Computed values

| formula | system | method | remark | result |
|---|---|---|---|---|
| oxygen adatom on the (110) surface of molybdenum | - | rev-vdW-DF2 | this method missed its lab check | E$_{f}$ (vs. H$_{2}$O(g), H$_{2}$(g)) -1.82 eV |
| CCHCH$_{2}$CCCH$_{2}$CH$_{2}$CHO/Ru(0001) adsorption system | - | optB88-vdW//rev-vdW-DF2 | the same calculation in rev-vdW-DF2 missed its lab check | formation energy w.r.t. CH$_{4}$(g) + H$_{2}$O(g) + H$_{2}$(g) 6.46 eV |
| O interstitial in amorphous InGaZnO$_{4}$ | peroxo site (q = 0 geometry), O(1)–Ga 1.95/2.16 Å, O(2)–Zn 1.99 Å, O(2)–Ga 2.03 Å, E$_{F}$ = E$_{CBM}$, vs. ½O$_{2}$ | HSE06 (relaxed in HSE06) | a learned potential made the glass; not checked against measurements, and a related check on crystals missed; one site in one model; includes a lasting rearrangement of the glass | defect formation energy, q = -1 0.61 eV; defect formation energy, q = -2 -0.67 eV |